Calculated properties

crystal & case & method & remark & Gibbs free energy of TS2 (Si–Si bond cleavage) relative to the separated reactants at 25 °C [kJ/mol] \\
\hline
splitting of the silicon model compound SiH2(OH)-SiH(SiH3)2 at the Si-Si bond by the F⁻ anion in water & associative attack at 1 molar etchant, with 3 more water molecules included explicitly & DLPNO-CCSD(T)/CBS//B3LYP-D4 plus ωB97M-V/SMD solvation & this method missed its lab check; in ωB97M-V/SMD it lies below a neighboring minimum, so is no barrier from that side & 37.9 \\